Computed values

formula  symmetry  theory  remark  energy of mixing from Pb3ZrTi2O9 and Pb3ZrHf2O9 in the Pm structure [meV/atom]
TiHfZrPb3O9  No. 6  DFT-PBEsol  doubtful: the cell and its end members may not have kept one structure  1.456